DFT results

formula, symmetry, method, calculated smallest direct gap from G0W0 with spin-orbit coupling [eV], calculated minimum direct gap minus fundamental gap from G0W0 with spin-orbit coupling [eV]
Rb2NaInBr6, Fm-3m, G0W0@r2SCAN (with r2SCAN's spin-orbit coupling added), 4.53, 0.00
Cd₂HgTe₂S, #36, G0W0@r2SCAN (with r2SCAN's spin-orbit coupling added), 1.14, 0.00
Cd4Te2SeS, I-42m, G0W0@r2SCAN (with r2SCAN's spin-orbit coupling added), 1.40, 0.00
Mg₆SeS₅, #12, G0W0@r2SCAN (with r2SCAN's spin-orbit coupling added), 4.56, 0.15
Ba₃Te₄O₁₁, #2, G0W0@r2SCAN (with r2SCAN's spin-orbit coupling added), 5.22, 0.06
Zn₂CdMg₂Te₅, #5, G0W0@r2SCAN (with r2SCAN's spin-orbit coupling added), 2.68, 0.00
BiLa₃O₆, #63, G0W0@r2SCAN (with r2SCAN's spin-orbit coupling added), 4.69, 0.00
Zn₂MgO₃, #36, G0W0@r2SCAN (with r2SCAN's spin-orbit coupling added), 4.12, 0.00